Computed values

r²SCAN+rVV10 predicts that the band of the Si-O stretch of OH bonded to Si (mixed with the motion of the slab's own bonds; the lower in wavenumber of 2 such; one mode per cell) at the reacting site before the step O-H* + SiMe3Cl → O-SiMe2Cl* + CH4 on a-SiO2 surface at a coverage of 4.1 OH/nm² (computational cell 1.5 nm² in area) (remark: not checked against measurements; one small patch, and a learned potential made the glass; less sure, as it couples to atoms that were held) has an infrared band strength per cell for out-of-plane polarisation of 10 km/mol.
rev-vdW-DF2 predicts that the band of the in-plane vibration of H bonded to three Ru (the higher in wavenumber of 2 such; one mode per cell) at the reacting site after the step aniline → NHPh* + H* (aniline dissociates at a bond to H) on bare Ru(0001) (1.0 nm² cell) (remark: not checked against measurements; the product may have lower forms) has an infrared band strength per cell for out-of-plane polarisation of 0.8 km/mol.
DFT (PBEsol) predicts that the band of the Si-H stretch of SiH bonded to Cl and two Si (one mode per cell) at the reacting site before the step Cl* + H* → HCl(g) (with both atoms from the first of two neighbouring top atoms that aren't dimerised (SiH-Cl and GeH-H); each site atom also has an outer H) on (001) face of silicon (2×1 structure, rest of the surface covered with H) (computational cell 2.4 nm² in area) (remark: not checked against measurements; rough, from few k-points) has an IR intensity per cell summed over both in-plane directions of 280 km/mol.
DFT (PBEsol) gives the band of the Si-N stretch of NH2 bonded to Si (mixed with the motion of the slab's own bonds; one mode per cell) at the reacting site before the step N-H* + SiMe3Cl → N-SiMe2Cl* + CH4 on β-Si3N4(0001) with 6.0 NH2 and 6.0 NH per nm² (1.5 nm² cell) (remark: not checked against measurements) an infrared band strength per cell for out-of-plane polarisation of 9.3 km/mol.
rev-vdW-DF2 gives the band of the N-H stretch of NH bonded to C and two Cu (one mode per cell) at the reacting site after the step aniline → NHPh* + H* (aniline dissociates at a bond to H) on pristine Cu(111) (computational cell 0.9 nm² in area) (remark: not checked against measurements; the product may have lower forms) an infrared band strength per cell for out-of-plane polarisation of 0.8 km/mol.
rev-vdW-DF2 predicts that the band of the umbrella of CH3 bonded to Si (3 modes per cell) at the reacting site after the step O-H* + SiMe3(NMe2) → O-SiMe3* + HNMe2 on hydroxylated (0001) surface of wurtzite ZnO with 5.6 bridging OH groups per nm² (computational cell 1.1 nm² in area) (remark: not checked against measurements; the slab has an unscreened polarization field; the product may have lower forms) has an infrared band strength per cell for out-of-plane polarisation of 17 km/mol.
rev-vdW-DF2 gives the band of the Ge-H stretch of GeH bonded to two Ge and Si (one mode per cell) on H-passivated Si0.5Ge0.5(100)-2×1 surface with one H atom per dimer atom (computational cell 1.2 nm² in area) (remark: not checked against measurements; one random arrangement of the alloy) an infrared band strength per cell for out-of-plane polarisation of 13 km/mol.
rev-vdW-DF2 gives the band of the torsion of CH3 bonded to Si (2 modes per cell) at the reacting site after the step O-H* + SiMe3(NMe2) → O-SiMe3* + HNMe2 on OH-terminated 4H-SiC(0001) (one OH per surface Si atom) (computational cell 1.0 nm² in area) (remark: not checked against measurements; an idealized termination; the product may have lower forms; less sure, as it couples to atoms that were held) an infrared band strength per cell for out-of-plane polarisation of 0.2 km/mol.
DFT (PBEsol) gives the band of the rock of CH3 bonded to C (mixed with the rock of CH2 bonded to C and N; the 3rd highest in wavenumber of 4 such; one mode per cell) at the reacting site after the step Ge-H* + Hf(NEtMe)4 → Ge-Hf(NEtMe)3* + HNEtMe on Ge(100)-(2×1):H with one H bonded to each Ge of every dimer (computational cell 1.3 nm² in area) (remark: not checked against measurements; the product may have lower forms) an infrared band strength per cell for out-of-plane polarisation of 0.1 km/mol.
DFT (PBEsol) gives the band of the C-C stretch of CH bonded to two C and Hf (mixed with the C-C stretch of CH bonded to two C; bend of CH bonded to two C and Hf; the 3rd highest in wavenumber of 4 such; one mode per cell) at the reacting site after the step O-H* + Hf(MeCp)2Me(OMe) → O-Hf(MeCp)2(OMe)* + CH4 on surface-hydroxylated α-Al2O3(0001) with bridge-bonded OH at an areal density of 15.3 nm⁻² (computational cell 1.4 nm² in area) (remark: not checked against measurements; the product may have lower forms) an infrared band strength per cell for out-of-plane polarisation of 1.5 km/mol.
DFT (PBEsol) gives the band of the antisymmetric Ga-N stretch of NH bonded to three Ga (mixed with the skeletal bend at NH bonded to three Ga; skeletal bend at Ga bonded to F and three N; 11 modes per cell) on GaN(10-10), with one F on each top Ga and one H on each top N (computational cell 1.0 nm² in area) (remark: not checked against measurements; less sure, as it couples to atoms that were held; rough, from few k-points) an IR intensity per cell summed over both in-plane directions of 1100 km/mol.
rev-vdW-DF2 predicts that the band of the bend of NH bonded to three Al (the 3rd highest in wavenumber of 3 such; 2 modes per cell) at the reacting site after the step N-H* + HfCl4 → N-HfCl3* + HCl on AlN(10-10) with NH2 and H coadsorbed one per site on all first-layer Al and N atoms respectively (computational cell 0.9 nm² in area) (remark: not checked against measurements; the product may have lower forms) has an infrared band strength per cell for out-of-plane polarisation of 7.5 km/mol.